Simulation summary

Task: estimate the r2SCAN result for Y2Zn (space group Pnma).
Answer: states at the Fermi level 0.32 per eV per atom